Simulation summary

Task: estimate the MACE-MPA-0 (machine-learned potential) result for trigonal LiNbO$_3$ (-1.5% biaxial strain parallel to (0001)).
Answer: strain energy per atom 3.272 meV/atom and direction-averaged in-plane stress σ$_{ip}$ (positive for tension) -3.194 GPa

Task: estimate the MACE-MPA-0 (machine-learned potential) result for ZnCd3S4 (Cm) (P1 order with 46% unlike pairs).
Answer: formation energy per atom -0.68 eV/atom